Simulation summary

Task: estimate the HSE result for Zr4RuRh3 (Amm2) (remark: doubtful: the cell and its end members may not have kept one structure).
Answer: alloy formation enthalpy from the Cmcm parent compounds ZrRh and ZrRu -30.09 meV per atom